DFT results

r2SCAN gives Ga2AlPAs2 (space group I-4m2) (-0.8% biaxial strain in the (001) plane) a lattice parameter along the a axis of 3.928 Å, a lattice constant c of 16.90 Å, a crystallographic density D_x of 4.423 g/cm^3, a mean nearest-neighbor separation of 2.407 Å, a min. As–1NN distance of 2.435 Å and a maximum first-shell bond length around arsenic of 2.438 Å.

AM05 gives monoclinic AgGaSe2O8 (space group C2/m, no. 12) (-3% biaxial strain in the (001) plane) a calculated band gap E_g of 1.63 eV.

Stillinger-Weber (force field) predicts that monoclinic CdHg2ZnTe2S2 (space group Cm, no. 8) has a G_Hill of 22.17 GPa, an isotropic Young's modulus in the Voigt–Reuss–Hill (VRH) scheme of 59.12 GPa, a highest Γ-point phonon frequency of the simulation cell of 404.5 cm-1, an E_mix (ref. CdHg2ZnTe4 and CdHg2ZnS4, both Cm) of 37.35 meV/atom, a VRH Poisson's ratio of 0.334 and a longitudinal wave velocity of the polycrystalline aggregate of 3.630 km s⁻¹.

r2SCAN gives tetragonal Hf2Sn (space group I4/mmm, no. 139) (remark: without LO-TO splitting) a highest optical phonon frequency at Γ of 154 cm-1.

r2SCAN+D3(BJ) gives gamma′-gallium monoselenide (space group R-3m, no. 166) (at 2 GPa) a calculated direct band gap of 1.308 eV. Experiment gives GaSe (ε, P-6m2) at ambient pressure a smallest direct gap of 2.03 eV (single crystal, 300 K, from excitonic lineshape fit to absorption edge, E perpendicular to c, optical absorption).

BEEF-vdW predicts that monoclinic Zn2ScPd2 (space group C2/m, no. 12) has a formation energy of -0.61 eV per atom.

HISS+SOC gives orthorhombic RuPtAgAl3 (space group Amm2, no. 38) a calculated band gap E_g of 0.00 eV.

rMS-RPBEl predicts that SrCdCu4O6 (space group Pmm2) (+3.6% biaxial strain in the (001) plane) has a density of states within about 0.4 eV of the Fermi energy of 0.307 states/eV per atom.

PET-MAD-S 1.6 (machine-learned potential) predicts that HfAg2 (space group P6/mmm) has an average volume per atom of 18.5 Å^3/atom.

PET-OMAD-S+D3(BJ) (machine-learned potential) predicts that tetragonal NaLiGa2Se4 (space group I-4, no. 82) has an average volume per atom of 23.6 Å^3/atom.

PBEsol predicts that tetragonal NbTi2AlB (space group P4/mmm, no. 123) has a B_0 of 151 GPa.

PBEsol gives Heusler TiFe2Sn (space group Fm-3m, no. 225) (remark: without LO-TO splitting) a highest optical phonon frequency at Γ of 272 cm-1.